DFT results

- intermediate of Ga-P bond oxidation by Br₂ in water, computed on the Ga(OH)₂(H₂O)-PH₂ cluster model of GaP, 3 further explicit waters, etchant at 1 mol/L, multistep oxidation; at this point: with the bond whole and no new group other than water on the metal after the oxidant has split: ωB97M-V/SMD//B3LYP-D4 Wiberg bond order (WBO) of the gallium–phosphorus bond to the leaving group 0.30, partial charge on the central Ga from IAO population analysis 1.23 e, net atomic charge of the leaving P from IAO population analysis 0.34 e
- amorphous InGaZnO_x (In/Ga/Zn molar ratio 3/2/1), O atom (bonded to 2 In and 1 Ga; 3.30 Å from the defect) at an O vacancy holding two H (charge 0; as two H on metals; the missing O was bonded to 1 In, 1 Ga and 1 Zn; nearest metals Ga at 1.8 Å, Zn at 1.9 Å, In at 2.2 Å, Ga at 3.2 Å and Ga at 3.5 Å): r2SCAN meta-GGA (remark: not checked against measurements; a learned potential made the glass; with the core hole its sign may differ) O 1s BE shift (initial state only) vs. mean O BE of the defect-free film 0.09 eV, defect-induced initial-state shift in the O 1s binding energy of the same atom 0.22 eV